r²SCAN on HSE06 geometries run on bixbyite In2O3 (space group No. 206), O-site S, charge +3, spin 1/2, about C1 symmetry, nucleus: In with 5 O at 2.07 to 2.25 Å and 1 S at 2.63 Å, 2.63 Å from the atom with the most spin (remark: this charge is never the stable one) finished: e²Qq/h of ¹¹⁵In = 218 MHz, atomic spin population (Voronoi partitioning) = -0.002 electrons
DD-PBE0 on HSE06 geometries run on monoclinic InGaZnO4 (space group No. 10), pair made of In-site W and the In vacancy, Ga and Zn ordered in rows, charge +2, spin 1, on the In site with 6 O at a mean 2.19 Å and the In site with 6 O at a mean 2.19 Å, about C2 symmetry, nucleus: In with 6 O at 2.11 to 2.22 Å, 2.22 Å from the atom with the most spin, mean of 2 alike finished: e²Qq/h of ¹¹⁵In = 155 MHz, atomic spin population (Voronoi partitioning) = -0.005 electrons